First-principles data

With PET-OMAD-S (machine-learned potential), we obtain for Ta5Sb2As2 [C2/m] a compression modulus of 119 GPa.
Calculations on HfZrTi₂NbN₅ [Imm2] with MACE-MPA-0 (machine-learned potential) yield a compression modulus of 262 GPa.
With SevenNet-0 (machine-learned potential), we obtain for Fe5Co2PtNi2 [P4mm] a compression modulus of 132 GPa.
Calculations on Fe₄Co₃NiAl₈ intermetallic [Pm-3m] with DFT-PBE yield a compression modulus of 178 GPa.
With MACE-MPA-0 (machine-learned potential), we obtain for FeCo2Ni3Pd2 [Pm] a compression modulus of 183 GPa.
With MACE-MPA-0 (machine-learned potential), we obtain for NiCuAl intermetallic [P3m1] a compression modulus of 131 GPa.
With PET-MAD-S 1.6 (machine-learned potential), we obtain for ordered Hf₀.₁₂₅Zr₀.₈₇₅N [C2/m] a compression modulus of 208 GPa.
With PET-MAD-S 1.6+D3(BJ) (machine-learned potential), we obtain for ordered InP₀.₇₅As₀.₂₅ [I2₁2₁2₁] a compression modulus of 64 GPa.
With MACE-MPA-0 (machine-learned potential), we obtain for cadmium titanium tin oxide (Cd₂TiSnO₆) [R3] a compression modulus of 135 GPa.
Calculations on scandium indium aluminum nitride (ScIn₂Al₃N₆) [P3m1] with DFT-PBE yield a compression modulus of 153 GPa.
Calculations on ScAlO3 [R3c] with DFT-PBE yield a compression modulus of 179 GPa. Measurements on ScAlO3 (orthorhombic perovskite, Pnma) find a bulk modulus of 232 GPa (298 K).
With PET-MAD-S 1.6+D3(BJ) (machine-learned potential), we obtain for Mo2Se3Te [Pmc21] a compression modulus of 42 GPa.